Calculations on a (100) film of Cu2 Si2 Y1 (about 8 Å thick) with r²SCAN yield a density of states within about 0.2 eV of the Fermi energy of 0.374 states/eV per atom.

With BEEF-vdW, we obtain for the (100) surface of V3Ru4Ni in I4/mmm (4.2 Å film) a density of states within about 0.2 eV of the Fermi energy of 1.461 states/eV per atom.

With MS-B86bl, we obtain for a (100) film of Fe1 Ir2 Pt1 (about 8 Å thick) a density of states within about 0.2 eV of the Fermi energy of 0.958 states/eV per atom, a spin polarisation in the vicinity of the Fermi level of -12.38 % and a max. atomic spin moment ms of 3.209 μB.

With r²SCAN, we obtain for the Ba1 Cu8 P4 (100) surface in P-1 (5.0 Å film) a density of states within about 0.2 eV of the Fermi energy of 0.526 states/eV per atom.

Calculations on Ag4CuZn5 in P4/mmm with r2SCAN+SOC yield a density of states within about 0.2 eV of the Fermi energy of 0.245 states/eV per atom.

With r²SCAN, we obtain for a (001) film of MoIrAl (about 11 Å thick ({10-10} on the underlying hexagonal axes), with Cu for the outermost Al) a density of states within about 0.2 eV of the Fermi energy of 0.796 states/eV per atom.

Calculations on a (001) film of In8 Mg1 (about 10 Å thick, with Ga for the outermost In) with GAM (remark: doubtful) yield a density of states within about 0.2 eV of the Fermi energy of 0.284 states/eV per atom.

Calculations on the (110) surface of Ta2MnFe in P4/mmm (4.3 Å film) with r²SCAN yield a density of states within about 0.2 eV of the Fermi energy of 0.939 states/eV per atom, a spin polarisation in the vicinity of the Fermi level of -31.37 % and a max. atomic spin moment ms of 2.736 μB.

With GGA-PBEsol, we obtain for the (110) surface of NbPd in P4/mmm (11.8 Å film) a density of states within about 0.2 eV of the Fermi energy of 0.882 states/eV per atom.

Calculations on Ag1 In2 Sn2 in I4mm with vdW-DF3-opt2 yield a density of states within about 0.2 eV of the Fermi energy of 0.451 states/eV per atom.

Calculations on the (10-10) surface of Pd6Ge2As in P-62m (17.8 Å film) with HSE03 yield a density of states within about 0.2 eV of the Fermi energy of 0.194 states/eV per atom.

Calculations on the Ca1 Ga4 V2 (101) surface in I4/mmm (12.1 Å film) with GGA-PBEsol yield a density of states within about 0.2 eV of the Fermi energy of 0.666 states/eV per atom.

Calculations on the As2 Co4 Hf1 (100) surface in P42/mnm (3.5 Å film) with r²SCAN yield a density of states within about 0.2 eV of the Fermi energy of 0.675 states/eV per atom, a spin polarisation in the vicinity of the Fermi level of -51.85 % and a max. atomic spin moment ms of 1.962 μB.

With LDA, we obtain for the Bi1 La1 Te1 Y1 (11-20) surface in R3m (4.5 Å film) a density of states within about 0.2 eV of the Fermi energy of 0.722 states/eV per atom.

Calculations on a (110) film of Co1 Pt5 (about 8 Å thick ({100} on the underlying cubic axes), with Ni for the outermost Co) with GGA-PBEsol yield a density of states within about 0.2 eV of the Fermi energy of 1.462 states/eV per atom, a spin polarisation in the vicinity of the Fermi level of -13.80 % and a max. atomic spin moment ms of 2.063 μB.

Calculations on the In1 Sn1 (110) surface in I41/amd (8.6 Å film) with BEEF-vdW (remark: doubtful) yield a density of states within about 0.2 eV of the Fermi energy of 0.511 states/eV per atom.